clean m-HfO₂(1̄11), reaction Hf(CH3COO)* + CH3COOH(g) → Hf(CH3COO)2* + H* (on O) at a top Hf atom (originally bonded to 6 O), cell area 1.31 nm²
functional: RPBE//r²SCAN+rVV10
remark: not checked against measurements; a state may be metastable
ΔE_rxn for the ligand-uptake step: -0.70 eV

neutral Na atom interacting with a neutral Cd atom in vacuum, lowest electronic state found, head-on collision, vs. center-of-mass energy
functional: scalar-relativistic ωB97M-V
remark: not checked against measurements
closest-approach distance at 1 eV: 2.274 angstrom
closest-approach distance at 3 eV: 1.940 angstrom
closest-approach distance at 10 eV: 1.566 angstrom
closest-approach distance at 30 eV: 1.271 angstrom
closest-approach distance at 100 eV: 0.992 angstrom
closest-approach distance at 300 eV: 0.735 angstrom